Computed values

Formula & Symmetry & System & Theory & Remark & Result \\
\hline
alpha-aluminium oxide & R$\bar{3}$c, no. 167 & lanthanum–lanthanum defect pair ($\mathrm{La_{Al}}$–$\mathrm{La_{Al}}$), energetically preferred configuration in each charge state & DD-r²SCAN & the supercell may bias an open shell's anisotropy; not checked against measurements & lowest eigenvalue of the elastic dipole tensor in charge state -1, with the Fermi level at the VBM (positive for lattice expansion) 40.6 eV; middle eigenvalue of the elastic dipole tensor, charge state -1, E$_F$ at the valence band maximum (positive for lattice expansion) 77.7 eV; maximum eigenvalue of the elastic dipole tensor P$_{ij}$ for q = -1 and E$_F$ = E$_{VBM}$ (positive = expansive) 83.8 eV \\
monoclinic zirconium oxide & P2$_1$/c, no. 14 & fluorine–scandium defect pair ($\mathrm{F_{O}}$–$\mathrm{Sc_{Zr}}$), energetically preferred configuration in each charge state & HSEsol & the supercell may bias an open shell's anisotropy; not checked against measurements & lowest eigenvalue of the elastic dipole tensor in charge state +1, with the Fermi level at the VBM (positive for lattice expansion) -1.8 eV; middle eigenvalue of the elastic dipole tensor, charge state +1, E$_F$ at the valence band maximum (positive for lattice expansion) -0.5 eV; maximum eigenvalue of the elastic dipole tensor P$_{ij}$ for q = +1 and E$_F$ = E$_{VBM}$ (positive = expansive) 0.4 eV \\
w-aluminium nitride & - & carbon–zinc defect pair ($\mathrm{C_{N}}$–$\mathrm{Zn_{Al}}$), energetically preferred configuration in each charge state & r2SCAN meta-GGA & the pair may not be bound; not checked against measurements & lowest eigenvalue of the elastic dipole tensor in charge state -2, with the Fermi level at the VBM (positive for lattice expansion) -3.0 eV; middle eigenvalue of the elastic dipole tensor, charge state -2, E$_F$ at the valence band maximum (positive for lattice expansion) 19.6 eV; maximum eigenvalue of the elastic dipole tensor P$_{ij}$ for q = -2 and E$_F$ = E$_{VBM}$ (positive = expansive) 19.6 eV \\
diamond cubic Si & Fd-3m & Ga on Si's site next to Sn on Si's site, in its lowest form at each charge & r2SCAN meta-GGA & - & lowest eigenvalue of the elastic dipole tensor in charge state +1, with the Fermi level at the VBM (positive for lattice expansion) -1.3 eV; middle eigenvalue of the elastic dipole tensor, charge state +1, E$_F$ at the valence band maximum (positive for lattice expansion) 14.0 eV; maximum eigenvalue of the elastic dipole tensor P$_{ij}$ for q = +1 and E$_F$ = E$_{VBM}$ (positive = expansive) 14.0 eV \\
CaF2 & Fm-3m & interstitial S, in the lowest form on its migration path & HSE06 hybrid DFT & a rival form or path lies close; not checked against measurements & lowest eigenvalue of the elastic dipole tensor in charge state +2, with the Fermi level at the VBM (positive for lattice expansion) 15.0 eV; middle eigenvalue of the elastic dipole tensor, charge state +2, E$_F$ at the valence band maximum (positive for lattice expansion) 15.0 eV; maximum eigenvalue of the elastic dipole tensor P$_{ij}$ for q = +2 and E$_F$ = E$_{VBM}$ (positive = expansive) 16.7 eV \\
monoclinic HfO2 & P21/c & La on Hf's site next to a vacancy of O, in its lowest form at each charge & HSE06 hybrid DFT & the supercell may bias an open shell's anisotropy; not checked against measurements & minimum principal component of the elastic dipole tensor for q = 0 (positive = expansive) 4.6 eV; second-largest principal component of the elastic dipole tensor for charge state 0 (positive if the defect expands the lattice) 12.6 eV; elastic dipole tensor, max. principal value (q = 0, > 0 for expansion) 17.4 eV \\
4H-carborundum & P6$_3$mc, no. 186 & gallium–vacancy defect pair ($\mathrm{Ga_{Si}}$–$\mathrm{V_{C}}$), energetically preferred configuration in each charge state & HSE06 hybrid DFT & not checked against measurements & minimum principal component of the elastic dipole tensor for q = 0 (positive = expansive) -3.3 eV; second-largest principal component of the elastic dipole tensor for charge state 0 (positive if the defect expands the lattice) -1.4 eV; elastic dipole tensor, max. principal value (q = 0, > 0 for expansion) 13.0 eV \\
quartz (silicon dioxide) & P3$_2$21, no. 154 & boron–magnesium defect pair ($\mathrm{B_{Si}}$–$\mathrm{Mg_{Si}}$), energetically preferred configuration in each charge state & r2SCAN meta-GGA & the supercell may bias an open shell's anisotropy; not checked against measurements & minimum principal component of the elastic dipole tensor for q = 0 (positive = expansive) -7.4 eV; second-largest principal component of the elastic dipole tensor for charge state 0 (positive if the defect expands the lattice) 0.7 eV; elastic dipole tensor, max. principal value (q = 0, > 0 for expansion) 7.1 eV \\
wurtzite gallium(III) nitride & - & manganese–oxygen defect pair ($\mathrm{Mn_{Ga}}$–$\mathrm{O_{N}}$), energetically preferred configuration in each charge state & r2SCAN meta-GGA & not checked against measurements & minimum principal component of the elastic dipole tensor for q = 0 (positive = expansive) 4.0 eV; second-largest principal component of the elastic dipole tensor for charge state 0 (positive if the defect expands the lattice) 4.4 eV; elastic dipole tensor, max. principal value (q = 0, > 0 for expansion) 5.1 eV \\
zircon-type ZrSiO$_4$ & - & lanthanum–yttrium defect pair ($\mathrm{La_{Zr}}$–$\mathrm{Y_{Zr}}$), energetically preferred configuration in each charge state & DD-r²SCAN & the supercell may bias an open shell's anisotropy; not checked against measurements & lowest eigenvalue of the elastic dipole tensor in charge state +1, with the Fermi level at the VBM (positive for lattice expansion) 37.5 eV; middle eigenvalue of the elastic dipole tensor, charge state +1, E$_F$ at the valence band maximum (positive for lattice expansion) 39.9 eV; maximum eigenvalue of the elastic dipole tensor P$_{ij}$ for q = +1 and E$_F$ = E$_{VBM}$ (positive = expansive) 47.9 eV \\
α-quartz GeO2 & P3121 & Hf on Ge's site next to a vacancy of O, in its lowest form at each charge & DD-r²SCAN & not checked against measurements & lowest eigenvalue of the elastic dipole tensor in charge state +2, with the Fermi level at the VBM (positive for lattice expansion) -4.1 eV; middle eigenvalue of the elastic dipole tensor, charge state +2, E$_F$ at the valence band maximum (positive for lattice expansion) 0.3 eV; maximum eigenvalue of the elastic dipole tensor P$_{ij}$ for q = +2 and E$_F$ = E$_{VBM}$ (positive = expansive) 10.0 eV \\
zincblende indium(III) phosphide & F$\bar{4}$3m, no. 216 & chromium replacing indium, energetically preferred configuration in each charge state & HSE06 hybrid DFT & - & lowest eigenvalue of the elastic dipole tensor in charge state -1, with the Fermi level at the VBM (positive for lattice expansion) -6.0 eV; middle eigenvalue of the elastic dipole tensor, charge state -1, E$_F$ at the valence band maximum (positive for lattice expansion) -1.9 eV; maximum eigenvalue of the elastic dipole tensor P$_{ij}$ for q = -1 and E$_F$ = E$_{VBM}$ (positive = expansive) -1.9 eV \\